Simulation summary

Within r²SCAN+U, Ag2TiF7 (P21) is found to have a density of 4.72 g/cm^3.

hexagonal HfRuP was studied in DFT-r2SCAN, where its volume equals 14.9 Å3/atom.

Y3Bi4O8Br5 (P4mm) was studied in r²SCAN+D4, where its computed band gap equals 0.51 eV.

Within DFT-r2SCAN, cobalt(II) sulfide (F-43m, #216) is found to have a density of 4.26 g/cm^3 and an E<sub>coh</sub> per atom of 4.35 eV per atom. In experiments on CoS (P63/mmc), the density is 5.95 g/cm³ and the cohesive energy is 4.1 eV per atom.